Calculated properties

Ca₆SnGeO₂ (#51) ((2,2) superlattice) was studied in DFT (PBEsol), where its atomic volume equals 21.2 A^3/atom.